DFT results

According to HSE06, the Fe–Sn complex ($\mathrm{Fe_{Ga}}$–$\mathrm{Sn_{Ga}}$) in wurtzite gallium nitride (P6$_{3}$mc) (charge +1, spin 5/2, about Cs symmetry, nucleus: Ga with 4 N at 1.95 Å, 3.18 Å from the atom with the most spin) has a ⁶⁹Ga quadrupolar coupling constant C$_{Q}$ of 2.02 MHz, a η$_{EFG}$ of 0.02, a net unpaired spin inside the atomic Voronoi polyhedron of 0.009 electrons, a s-orbital spin population in the atom's PAW sphere of 0.001 electrons, a PAW-sphere p spin population of the atom of 0.006 electrons and a N$_{d}$↑ − N$_{d}$↓ in the atom's PAW sphere of 0.004 electrons.

At the PBEsol on HSE06 geometries level, Ca on Ga's site next to interstitial H in β-Ga2O3 (C2/m) (charge +1, spin 1/2, on the Ga site with 6 O at a mean 2.00 Å, about C1 symmetry, nucleus: Ga with 4 O at 1.80 to 1.90 Å, 1.9 Å from the atom with the most spin) shows a ⁶⁹Ga quadrupolar coupling constant C$_{Q}$ of 26.8 MHz and a net unpaired spin inside the atomic Voronoi polyhedron of -0.003 electrons.